* WSe2 containing 10^18.5 Nb atoms/cm³, grown at 650 °C and anion richness 0.3 (0 = anion-poor, 1 = anion-rich): VASP (PBEsol with hybrid band edges) log10 of the free hole concentration p in cm⁻³ 17.77, chemical potential excess over saturation -0.746 eV
* Na2MgAlF7 [Imma]: r2SCAN meta-GGA density 2.99 g cm⁻³, energy relative to competing phases -4 meV per atom, cohesive energy 4.82 eV/atom; vs experiment: density 2.97 g/cm³ (weberite, calculated from X-ray cell)